When Zn4Se3Te (space group P3m1) is calculated with r2SCAN (remark: without LO-TO splitting), the top optical phonon is 235 cm⁻¹.
When Mg3STe2 (space group Cc, monoclinic) (1 GPa) is calculated with r2SCAN, the lowest optical phonon at the zone centre (negative if imaginary) is 45.35 cm⁻¹, the mean electronic relative permittivity is 4.714 and the long-wavelength refractive index (mean over directions) is 2.171.